Calculated properties

Formula; Space group; System; Method; Remark; Result
CaO4Zn3; #38; +2% biaxial strain parallel to (010); r2SCAN; -; "lattice constant a 3.449 Å; lattice constant b 7.679 Å; lattice constant c 8.421 Å; density 4.469 g/cm³; mean distance to the nearest neighbour 2.002 Å; shortest distance from O to its first shell of neighbours 1.952 Å"
GeSiN2O; Cm; -; SevenNet-0+D3(BJ) (machine-learned potential); -; energy relative to the P21 order 1.188 meV/atom
Cu3InO2; #166; -1.6% biaxial strain parallel to (0001); PBEsol; -; volume 15 Å³/atom
ordered GaAs0.5Sb0.5; #156; -; PBE; without LO-TO splitting; highest zone-center phonon 237 cm-1
GdLaO3; #156; (0001) biaxial strain, ε∥ = +2%, ε⊥ = 0; PBE; -; "mean distance to the nearest neighbour 2.379 Å; shortest distance from La to its first shell of neighbours 2.396 Å; longest distance from La to its first shell of neighbours 2.659 Å"
GeMgO6Sn4; #99; at a pressure of 6 GPa; rev-vdW-DF2; -; volume 15 Å³/atom
ordered Mg0.5Zn0.5O; #156; -; LDA; without LO-TO splitting; highest zone-center phonon 560 cm-1
CNNb2; #6; -1% biaxial strain parallel to (100); r2SCAN; -; "density of states within about 0.4 eV of the Fermi level 0.346 states/eV per atom; energy relative to the unstrained cell 3.957 meV/atom; mean in-plane stress, positive in tension -5.764 GPa"
ordered Hf0.5Zr0.5Se2; #12; -; rev-vdW-DF2; -; volume 25 Å³/atom
CoMnNi6; #123; -; r2SCAN; -; "density of states within about 0.2 eV of the Fermi level 0.691 states/eV per atom; spin polarisation near the Fermi level -56.50 %; largest spin moment on one atom 3.613 μB"
ordered Cd0.5Zn0.5S0.75Se0.25; #156; (0001) biaxial strain, ε∥ = +3%, ε⊥ = 0; PBEsol; -; mean in-plane stress, positive in tension 3.852 GPa
AlIn2N3; #36; -1.6% biaxial strain parallel to (100); PW91; -; calculated smallest direct gap 0.965 eV